[HSE06@PBE] ordered Na0.5Li0.5Ta0.5Nb0.5O3 in R3, #146: theoretical bandgap energy = 5.11 eV
[PBE] CdZn2O3 in P63mc, on the lattice of MgZn2O3: theoretical bandgap energy = 0.16 eV
[AM05+SOC] PbGe7 in P3m1, #156, +2% uniaxial strain parallel to [0001]: theoretical bandgap energy = 0.00 eV
[PBEsol] YScGaN3 in P3m1, #156: theoretical bandgap energy = 0.62 eV
[PBE] ZrMoN2 in P4/mmm, #123: theoretical bandgap energy = 0.00 eV
[GLLB-SC] cesium iodide in Fm-3m, #225, under biaxial strain of +2% in the (111) plane: theoretical bandgap energy = 7.49 eV [experiment: unstrained CsI (Pm-3m): band gap = 6.2 eV]
[r2SCAN] Ni2PdIn3 in Cmmm, #65, under biaxial strain of +3% in the (001) plane: theoretical bandgap energy = 0.00 eV
[LDA] Bi2O3 in P-3m1, at 3 GPa: theoretical bandgap energy = 0.86 eV [experiment: Bi2O3 (α, monoclinic, P21/c) at ambient pressure: band gap = 2.85 eV]
[rVV10] SnSc2Te4 in R-3m, #166: theoretical bandgap energy = 0.41 eV
[PBE] Fe2CoNi in Pmmm, #47: theoretical bandgap energy = 0.00 eV
[PBEsol] TiRuWN3 in Pm, #6: theoretical bandgap energy = 0.00 eV
[HSE06@PBE] Pb4NF4Cl in Cm, #8, keeping the Sn4NF4Cl lattice: theoretical bandgap energy = 2.63 eV